crystal  symmetry  case  theory  remark  result
tantalum disilicide  P6$_2$22, no. 180  randomly distributed Si vacancies, Si-site fraction 5%, overall site fraction 3.2/100  r²SCAN on PBEsol geometries  -  rough share of the projected density of states at the Fermi level (on Ta) 84 %; rough share of the projected density of states at the Fermi level (on Si) 16 %
CoSi  P213  randomly placed C atoms on Si sites, 3.1 per 100 lattice sites, or 6% of the Si sites  r²SCAN on PBEsol geometries  -  rough share of the projected density of states at the Fermi level (on Co) 96 %; rough share of the projected density of states at the Fermi level (on Si) 3 %; rough share of the projected density of states at the Fermi level (on C) 0.0 %
structurally amorphous Sc$_{80}$Al$_{20}$  -  structure obtained by quenching the liquid  r²SCAN on PBEsol geometries  a learned potential made the glass  rough share of the projected density of states at the Fermi level (on Sc) 98 %; rough share of the projected density of states at the Fermi level (on Al) 2 %
TiC  Fm-3m  randomly placed C vacancies, 12.0 per 100 lattice sites, or 24% of the C sites  r²SCAN on PBEsol geometries  -  rough share of the projected density of states at the Fermi level (on Ti) 94 %; rough share of the projected density of states at the Fermi level (on C) 6 %
ruthenium monosilicide  Pm$\bar{3}$m, no. 221  randomly distributed Si vacancies, Si-site fraction 24%, overall site fraction 11.8/100  r²SCAN on PBEsol geometries  -  rough share of the projected density of states at the Fermi level (on Si) 1 %; rough share of the projected density of states at the Fermi level (on Ru) 99 %
structurally amorphous W$_5$Si$_3$  -  structure obtained by quenching the liquid  r²SCAN on PBEsol geometries  a learned potential made the glass  rough share of the projected density of states at the Fermi level (on W) 95 %; rough share of the projected density of states at the Fermi level (on Si) 5 %
Ni$_5$Al$_3$  Cmmm, no. 65  randomly distributed Al vacancies, Al-site fraction 17%, overall site fraction 6.2/100  r²SCAN on PBEsol geometries  -  rough share of the projected density of states at the Fermi level (on Al) 3 %; rough share of the projected density of states at the Fermi level (on Ni) 97 %
NiSi  Pnma  randomly placed Pt atoms on Ni sites, 6.2 per 100 lattice sites, or 12% of the Ni sites  r²SCAN on PBEsol geometries  -  rough share of the projected density of states at the Fermi level (on Ni) 74 %; rough share of the projected density of states at the Fermi level (on Si) 19 %; rough share of the projected density of states at the Fermi level (on Pt) 7 %